First-principles data

Task: estimate the r2SCAN+rVV10 result for RuO4 adsorbed on a full inhibitor layer of 1-hexyne (bound by BuCCH → C6H9* + ½ H2; 6.1 per nm²), less one molecule per cell, on clean Cu(111) surface (1.48 nm² periodic slab model) (remark: the inhibitors move aside, over an unknown barrier).
Answer: shortest O–Cu distance between the molecule and the surface (O in the molecule, Cu in the surface) 1.95 angstrom, precursor Ru height above the top non-hydrogen atom of the undisturbed layer -5.0 angstrom and net Bader charge on the adsorbed molecule -2.12 e